Computed values

* tetragonal InAl₄Sb₅ (space group I4̄m2): PBEsol (remark: doubtful) static dielectric constant 14.3
* SrZrO3 (space group R3c): r²SCAN (remark: doubtful) lowest optical phonon at the zone centre (negative if imaginary) -39.99 cm⁻¹, mean electronic relative permittivity 4.239, long-wavelength refractive index (mean over directions) 2.059, birefringence (extraordinary less ordinary index) -0.029
* trigonal NbTa₄Mo (space group P3m1): PBEsol bulk modulus 214 GPa
* Ti2NbGa (space group Fm-3m): r²SCAN density of states within about 0.2 eV of the Fermi level 0.766 states/eV per atom, mean Fermi velocity 4.065 10⁵ m/s, Drude plasma energy (mean over directions) 4.651 eV, resistivity times mean free path, ρλ (mean over directions) 9.701 10⁻¹⁶ Ω m²
* β-tin (space group I4₁/amd), under biaxial strain of +1.6% in the (100) plane, other dimensions fixed: HSE06 calculated band gap 0.00 eV [experiment: unstrained Sn (I41/amd): band gap 0 eV (a metal, no gap)]
* rhombohedral perovskite BiAlO₃, shear strain of +2.25% between the [11̄00] and [112̄0] directions: r²SCAN static dielectric constant 47.5 [experiment: unstrained BiAlO3 (rhombohedral, R3c): static permittivity 94.2 (ceramic, 298 K)]
* hexagonal KCuTe (space group P6̄m2): PET-OMat-S (machine-learned potential) shear modulus (Hill average) 17.61 GPa, Young's modulus (Hill average) 43.72 GPa, elastic constant C11 80.60 GPa, elastic constant C12 26.29 GPa, elastic constant C13 7.85 GPa, elastic constant C33 35.66 GPa
* triclinic Sr₂SeS₅ (space group P1): PBEsol formation energy -1.08 eV/atom
* rhombohedral Zn₂Cd₃S₃Se₂ (space group R3m): PBEsol formation energy -0.63 eV/atom
* tetragonal Sc₃Ir₂Ga (space group P4/mmm): HISS volume 17.1 Å³/atom
* trigonal AgCuBr₆ (space group P312): PBEsol lowest optical phonon at the zone centre (negative if imaginary) 51.08 cm⁻¹
* trigonal Ge₆SiC (space group P3m1): optB88-vdW formation energy 0.35 eV/atom
* tetragonal Ti₃WRu₄ (space group P4/mmm): r²SCAN calculated band gap 0.00 eV
* orthorhombic aluminum niobate (AlNbO₄) (space group Cmmm), biaxial ε_∥ = +1%, (100) plane: HSE06 longest distance from Al to its first shell of neighbours 1.978 Å, strain normal to the (100) plane -0.198 %
* monoclinic In₃AlAs₃Sb (space group Pm): PET-MAD-S 1.6 (machine-learned potential) (remark: without LO-TO splitting) highest zone-center phonon 324 cm-1
* cubic LiCdCl₃ (space group Pm3̄m): MACE-MPA-0 (machine-learned potential) volume 28.3 Å³/atom